First-principles data

Ba2SrS3, (100) film, about 11 Å thick ({110} on the underlying cubic axes), with Ra for the outermost Ba; mBEEF; ionization potential 3.92 eV
InSiO3 [P-31m], (11-20) surface, 9.5 Å film; LDA; ionization potential 7.33 eV
ordered K₀.₅Li₀.₅CuCl₂ [I222, #23], (001) facet, 12.0 Å thick film; r2SCAN; ionization potential 5.36 eV
TlHBr₂ [I4/mcm, #140], (100) facet, 11.0 Å thick film; PBEsol; ionization potential 6.04 eV